Calculations on Pb4CdSnS6 (P2/m) with PET-OMat-S (machine-learned potential) yield a bulk modulus of 55 GPa.